Computed values

crystal & symmetry & system & functional & result & observed \\
\hline
InNi$_{2}$ & #63 & +3% uniaxial strain along [100], other dimensions held & GGA-PBEsol & reflectance at 589 nm 52.04 %; refractive index at 589 nm 1.968; extinction coefficient at 589 nm 2.757; refractive index at 193 nm 1.146; extinction coefficient at 193 nm 2.195 & - \\
hydrogen chloride (HCl) & #225 & at 1.5 GPa & SCAN & reflectance at 589 nm 35.97 %; refractive index at 589 nm 3.660; extinction coefficient at 589 nm 1.072; refractive index at 193 nm 0.118; extinction coefficient at 193 nm 1.599 & - \\
Sn3GeTe4 & P2/c & +1.5% uniaxial strain along [001] & GGA-PBEsol & reflectance at 589 nm 76.86 %; refractive index at 589 nm 2.822; extinction coefficient at 589 nm 5.845; refractive index at 193 nm 1.427; extinction coefficient at 193 nm 2.109 & - \\
IrNb & #123 & +2% uniaxial strain along [001] & AM05 & reflectance at 589 nm 58.81 %; refractive index at 589 nm 4.343; extinction coefficient at 589 nm 3.692; refractive index at 193 nm 1.199; extinction coefficient at 193 nm 2.776 & - \\
Mn$_{3}$V$_{5}$ & #123 & - & GGA-PBEsol & reflectance at 589 nm 65.08 %; refractive index at 589 nm 4.548; extinction coefficient at 589 nm 4.616; refractive index at 193 nm 0.617; extinction coefficient at 193 nm 2.464 & - \\
TiNb3Se8 & P-3m1 & - & rMS-RPBEl & reflectance at 589 nm 26.45 %; refractive index at 589 nm 1.952; extinction coefficient at 589 nm 1.379; refractive index at 193 nm 1.566; extinction coefficient at 193 nm 1.732 & - \\
LiRuS$_{3}$ & #148 & - & GGA-PBEsol & reflectance at 589 nm 37.83 %; refractive index at 589 nm 2.003; extinction coefficient at 589 nm 1.967; refractive index at 193 nm 1.666; extinction coefficient at 193 nm 1.110 & - \\
Bi2SiN2O2 & P-3m1 & - & HSEsol & reflectance at 589 nm 26.23 %; refractive index at 589 nm 3.093; extinction coefficient at 589 nm 0.139; refractive index at 193 nm 2.133; extinction coefficient at 193 nm 1.601 & - \\
graphite (carbon) & #194 & +1.5% uniaxial strain along [1-100], other dimensions held & r²SCAN+rVV10 & reflectance at 589 nm 27.16 %; refractive index at 589 nm 2.490; extinction coefficient at 589 nm 1.222; refractive index at 193 nm 0.839; extinction coefficient at 193 nm 0.574 & unstrained C (graphite, P63/mmc): refractive index = 2.5 (at 589 nm) \\
Au$_{3}$InSb$_{2}$ & #63 & - & N12 & reflectance at 589 nm 78.49 %; refractive index at 589 nm 1.747; extinction coefficient at 589 nm 4.994; refractive index at 193 nm 0.899; extinction coefficient at 193 nm 1.850 & - \\
C$_{6}$Si$_{3}$Ti$_{2}$V & #156 & +1% uniaxial strain along [11-20] & GGA-PBEsol & reflectance at 589 nm 42.54 %; refractive index at 589 nm 4.235; extinction coefficient at 589 nm 1.441; refractive index at 193 nm 1.954; extinction coefficient at 193 nm 1.705 & - \\
indium (In) & #205 & - & WC & reflectance at 589 nm 91.31 %; refractive index at 589 nm 0.882; extinction coefficient at 589 nm 6.086; refractive index at 193 nm 0.148; extinction coefficient at 193 nm 1.756 & In (I4/mmm): refractive index = 1.39 (at 700 nm) \\
Al$_{3}$Fe$_{2}$Ni & #123 & - & r2SCAN meta-GGA & reflectance at 589 nm 48.58 %; refractive index at 589 nm 2.535; extinction coefficient at 589 nm 2.688; refractive index at 193 nm 2.369; extinction coefficient at 193 nm 2.043 & - \\
Al$_{2}$Co$_{3}$Ga & #139 & I4/mmm order with 56% unlike pairs & N12 & reflectance at 589 nm 49.50 %; refractive index at 589 nm 2.710; extinction coefficient at 589 nm 2.775; refractive index at 193 nm 2.582; extinction coefficient at 193 nm 2.478 & - \\
MgRh$_{2}$Ta & #123 & - & optPBE-vdW & reflectance at 589 nm 48.15 %; refractive index at 589 nm 3.162; extinction coefficient at 589 nm 2.659; refractive index at 193 nm 1.119; extinction coefficient at 193 nm 2.410 & - \\
Hf2S2SeTe & P21/m & on the lattice of Pt2S2SeTe & GGA-PBEsol & reflectance at 589 nm 42.83 %; refractive index at 589 nm 3.587; extinction coefficient at 589 nm 2.014; refractive index at 193 nm 1.963; extinction coefficient at 193 nm 2.181 & - \\
ordered NaZnGe$_{0.5}$Sn$_{0.5}$ & #187 & - & r2SCAN meta-GGA & reflectance at 589 nm 31.11 %; refractive index at 589 nm 2.376; extinction coefficient at 589 nm 1.549; refractive index at 193 nm 0.674; extinction coefficient at 193 nm 1.867 & - \\
AsB$_{4}$P$_{2}$Sb & #156 & - & GGA-PBEsol & reflectance at 589 nm 30.54 %; refractive index at 589 nm 3.470; extinction coefficient at 589 nm 0.060; refractive index at 193 nm 1.994; extinction coefficient at 193 nm 3.509 & - \\
Hg2Be2S3Te & P4mm & - & GGA-PBEsol & reflectance at 589 nm 36.52 %; refractive index at 589 nm 2.514; extinction coefficient at 589 nm 1.869; refractive index at 193 nm 1.799; extinction coefficient at 193 nm 2.255 & - \\
FeGaY & #129 & +2% biaxial strain in the (110) plane, other dimensions held & GGA-PBEsol & reflectance at 589 nm 48.38 %; refractive index at 589 nm 2.627; extinction coefficient at 589 nm 2.683; refractive index at 193 nm 1.577; extinction coefficient at 193 nm 1.910 & - \\
AsMg$_{2}$N$_{3}$ & #36 & - & HSE06+BSE & reflectance at 589 nm 15.08 %; refractive index at 589 nm 2.269 & - \\
germanium selenide (GeSe) & #51 & - & r²SCAN+D3(BJ) & reflectance at 589 nm 22.25 %; refractive index at 589 nm 2.769; extinction coefficient at 589 nm 0.200; refractive index at 193 nm 1.760; extinction coefficient at 193 nm 2.458 & GeSe (Pnma): refractive index = 4.25 (at 589 nm) \\
tetragonal RuTa & - & +1% biaxial strain in the (100) plane, other dimensions held & GGA-PBEsol & reflectance at 589 nm 51.15 %; refractive index at 589 nm 4.056; extinction coefficient at 589 nm 2.766; refractive index at 193 nm 1.144; extinction coefficient at 193 nm 2.852 & - \\
B11 TiAu & P4/nmm & +3% biaxial strain in the (110) plane & TM & reflectance at 589 nm 58.92 %; refractive index at 589 nm 3.203; extinction coefficient at 589 nm 3.678; refractive index at 193 nm 1.503; extinction coefficient at 193 nm 2.231 & - \\
Zr2WSi2 & P4/mbm & +0.8% biaxial strain in the (001) plane & LAK & reflectance at 589 nm 49.65 %; refractive index at 589 nm 3.457; extinction coefficient at 589 nm 2.757; refractive index at 193 nm 2.285; extinction coefficient at 193 nm 2.030 & - \\
Lu$_{3}$Sb$_{4}$Sc & #221 & +3% uniaxial strain along [111] & GGA-PBEsol & reflectance at 589 nm 44.84 %; refractive index at 589 nm 3.614; extinction coefficient at 589 nm 2.218; refractive index at 193 nm 1.475; extinction coefficient at 193 nm 2.098 & - \\
GaPbV$_{4}$ & #123 & - & WC & reflectance at 589 nm 53.87 %; refractive index at 589 nm 4.333; extinction coefficient at 589 nm 3.021; refractive index at 193 nm 1.391; extinction coefficient at 193 nm 2.617 & - \\
AlCu$_{6}$Ti & #25 & - & MGGAC & reflectance at 589 nm 55.07 %; refractive index at 589 nm 3.319; extinction coefficient at 589 nm 3.301; refractive index at 193 nm 1.202; extinction coefficient at 193 nm 2.102 & - \\
Cu$_{5}$PdV$_{2}$ & #115 & - & r2SCAN meta-GGA & reflectance at 589 nm 50.94 %; refractive index at 589 nm 3.902; extinction coefficient at 589 nm 2.789; refractive index at 193 nm 1.585; extinction coefficient at 193 nm 1.641 & - \\
F$_{2}$Mg$_{3}$Sn & #63 & at 1 GPa & r2SCAN meta-GGA & reflectance at 589 nm 57.75 %; refractive index at 589 nm 5.547; extinction coefficient at 589 nm 3.106; refractive index at 193 nm 0.599; extinction coefficient at 193 nm 1.712 & - \\
CuNaSe & #67 & -1% biaxial strain in the (001) plane & HSE06+BSE & reflectance at 589 nm 18.95 %; refractive index at 589 nm 2.542 & - \\
Nb5Mo3 & P4/mmm & at 20 GPa & r2SCAN meta-GGA & reflectance at 589 nm 61.00 %; refractive index at 193 nm 1.105; extinction coefficient at 193 nm 3.399 & - \\